1. α-cristobalite SiO2(101) with 4.9 single silanols per nm², reaction O-SiMe3* + HfCl4 → O-HfCl3* + SiMe3Cl (inhibitor's displacement; following O-H* + SiMe3(NMe2) → O-SiMe3* + HNMe2; the grafted Si is bonded to one O of the surface), 1.63 nm² cell: r2SCAN+rVV10 Hf-O bond length of the newly formed bond in the product 1.91 Å
2. hydroxylated HfO2 (monoclinic) (-111), 2.3 terminal + 2.3 bridging OH/nm^2, reaction O-HfBr3* + H2O → O-HfBr2(OH)* + HBr (co-reactant's ligand exchange; following O-H* + HfBr4 → O-HfBr3* + HBr; the grafted Hf is bonded to two O and one OH of the surface), slab model with a 1.31 nm² lateral cell: r2SCAN+rVV10 (remark: other bonds change too) Hf-O bond length of the newly formed bond in the product 1.91 Å